Computed values

tetragonal Mg$_{4}$YPt$_{2}$ intermetallic in No. 136, neutral interstitial B atom, 28-atom cell, from the pure elements by rev-vdW-DF2 (remark: doubtful: it includes the strain energy of another functional's geometry) => formation energy 0.94 eV
tetragonal Zr$_{2}$AuZn intermetallic in No. 123, neutral Zn-on-Au antisite, 32-atom cell, from the pure elements by r²SCAN => formation energy 0.47 eV
monoclinic Nb$_{6}$CP$_{2}$ in No. 12, neutral vacancy on the Nb sublattice (15-fold site), 27-atom cell, from the pure elements by optB88-vdW (remark: doubtful: it includes the strain energy of another functional's geometry) => formation energy 2.60 eV
tetragonal ScMn$_{4}$Al$_{8}$ intermetallic in No. 139, neutral Al-on-Mn antisite, 26-atom cell, from the pure elements by BLYP (remark: doubtful: it includes the strain energy of another functional's geometry) => formation energy 0.71 eV
tetragonal Ba$_{5}$Bi$_{2}$O$_{2}$ (barium bismuth oxide) in No. 123, neutral vacancy on the Bi sublattice (8-fold site), 36-atom cell, from the pure elements by SevenNet-l3i5 (machine-learned potential) => formation energy 1.41 eV
In4Se3S, neutral In vacancy (site 3 of 8) in a sheet, 32-atom cell, from the pure elements by HSE (remark: doubtful: it includes the strain energy of another functional's geometry) => formation energy 3.02 eV
tetragonal InBi$_{3}$Te$_{4}$ (indium bismuth telluride) in No. 139, neutral vacancy on the In sublattice, 40-atom cell, from the pure elements by MACE-MPA-0 (machine-learned potential) => formation energy 0.04 eV
hexagonal Ru$_{5}$Ir intermetallic in No. 189, neutral vacancy on the Ru sublattice (next to 2 Ir and 10 Ru), 36-atom cell, Ir-rich by r²SCAN+SOC => formation energy 2.53 eV
rhombohedral Mg$_{2}$IrCu$_{3}$ intermetallic in No. 166, neutral vacancy on the Cu sublattice, 24-atom cell, from the pure elements by GGA-PBEsol => formation energy 1.27 eV
monoclinic CsKAgSb (cesium potassium silver antimonide) in No. 11, neutral Ag-on-K antisite, 32-atom cell, from the pure elements by GGA-PBEsol => formation energy 1.39 eV
tetragonal LiCd$_{2}$AlSe$_{4}$ (lithium cadmium aluminum selenide) in No. 82, neutral vacancy on the Se sublattice, 40-atom cell, from the pure elements by HSE (remark: doubtful: it includes the strain energy of another functional's geometry) => formation energy 3.28 eV
trigonal NbTi$_{5}$C$_{3}$N$_{3}$ in No. 156, neutral Ti-on-Nb antisite, 48-atom cell, from the pure elements by mBEEF (remark: doubtful: it includes the strain energy of another functional's geometry) => formation energy -1.27 eV
BaTiO3 in Amm2, neutral Ti-on-Ba antisite, 30-atom cell, from the pure elements by r²SCAN => formation energy 3.34 eV
CaPtGa in P-6m2, neutral Pt vacancy, 36-atom cell, from the pure elements by r²SCAN => formation energy 2.24 eV
trigonal Ba$_{3}$Sc$_{2}$HfO$_{9}$ (barium scandium hafnium oxide) in No. 164, neutral vacancy on the Ba sublattice (site 1 of 2), 30-atom cell, from the pure elements by GGA-PBEsol => formation energy 9.52 eV
tetragonal RuCo$_{2}$Al$_{3}$ intermetallic in No. 123, neutral vacancy on the Co sublattice, 24-atom cell, from the pure elements by GGA-PBEsol => formation energy 1.47 eV
monoclinic ordered Mg$_{0.5}$Zn$_{0.5}$Ga$_{2}$O$_{4}$ in No. 12, neutral vacancy on the O sublattice (next to 3 Ga and 1 Mg), 28-atom cell, from the pure elements by r²SCAN => formation energy 5.50 eV
monoclinic ordered Sc$_{0.5}$Ga$_{0.25}$Al$_{0.25}$N in No. 6, neutral vacancy on the Sc sublattice (site 1 of 2), 32-atom cell, from the pure elements by SevenNet-0+D3(BJ) (machine-learned potential) => formation energy 9.14 eV
triclinic Al$_{6}$GaP$_{3}$As$_{4}$ in No. 2, neutral P-on-As antisite (next to 5 Al and 1 Ga), 28-atom cell, from the pure elements by MACE-MPA-0 (machine-learned potential) => formation energy -0.20 eV
Zr$_{3}$TaSe$_{8}$ (zirconium tantalum selenide), neutral vacancy on the Zr sublattice (site 2 of 2) in a sheet, 36-atom cell, from the pure elements by GGA-PBEsol => formation energy 6.16 eV
orthorhombic ordered In$_{0.75}$Al$_{0.25}$P$_{0.5}$Sb$_{0.5}$ in No. 38, neutral P-on-Sb antisite (next to 2 Al and 2 In), 32-atom cell, from the pure elements by HSE => formation energy -0.21 eV
rhombohedral Mg$_{4}$Au$_{3}$Cu intermetallic in No. 166, neutral Mg-on-Cu antisite, 32-atom cell, from the pure elements by GGA-PBEsol => formation energy -0.06 eV
BaRhAl6 in P4/mmm, neutral Rh vacancy, 32-atom cell, from the pure elements by r²SCAN => formation energy 3.42 eV
triclinic ordered Sn$_{0.25}$Si$_{0.75}$ in No. 1, neutral vacancy on the Si sublattice (site 2 of 6), 32-atom cell, Sn-rich by r²SCAN => formation energy 2.12 eV
RhGaSe$_{3}$ (rhodium gallium selenide), neutral vacancy on the Ga sublattice in a sheet, 20-atom cell, from the pure elements by SCAN (remark: doubtful: it includes the strain energy of another functional's geometry) => formation energy 2.87 eV
tetragonal Ca$_{6}$ZnGa intermetallic in No. 139, neutral vacancy on the Zn sublattice, 32-atom cell, from the pure elements by optB88-vdW => formation energy 1.02 eV
tetragonal Y$_{4}$InSe$_{3}$ (yttrium indium selenide) in No. 139, neutral vacancy on the In sublattice, 32-atom cell, from the pure elements by r²SCAN => formation energy 2.05 eV
rhombohedral ordered Ga$_{0.25}$Al$_{0.75}$As$_{0.5}$Sb$_{0.5}$ in No. 160, neutral Ga-on-Sb antisite (next to 3 Al and 1 Ga), 32-atom cell, from the pure elements by SG4 (remark: doubtful) => formation energy 1.24 eV
orthorhombic InGa$_{2}$As$_{3}$ (indium gallium arsenide) in No. 25, neutral vacancy on the Ga sublattice (site 2 of 3), 24-atom cell, from the pure elements by HSE (remark: doubtful: it includes the strain energy of another functional's geometry) => formation energy 3.97 eV
hexagonal Y$_{3}$InO (yttrium indium oxide) in No. 194, neutral vacancy on the O sublattice, 30-atom cell, from the pure elements by TM (remark: doubtful: it includes the strain energy of another functional's geometry) => formation energy 6.26 eV
RhPt4Al5 in P4/m, neutral N interstitial, 30-atom cell, from the pure elements by PET-OMAD-S (machine-learned potential) (remark: doubtful: it relaxed to a cell whose proportions differ from the given one's by over 8%) => formation energy 0.86 eV
tetragonal ScZn$_{2}$Ge (scandium zinc germanide) in No. 123, neutral interstitial H atom, 32-atom cell, from the pure elements by r²SCAN (remark: doubtful) => formation energy 0.33 eV